Simulation summary

MACE-MPA-0 (machine-learned potential) gives CdZn4SSe4 (space group R3m) (remark: without LO-TO splitting) a top zone-centre optical mode of 297 1/cm.
hybrid DFT (HSE06) predicts that tetragonal Cd$_3$Pt$_4$Hg (space group No. 139) has a D(E) averaged from about 0.2 eV below to about 0.2 eV above E$_F$ of 0.197 states/eV per atom, a shear modulus (VRH average) of 56.15 GPa, an E$_{Hill}$ of 150.3 GPa, a C11 of 208.2 GPa, a C12 of 117.3 GPa and a C13 of 134.0 GPa.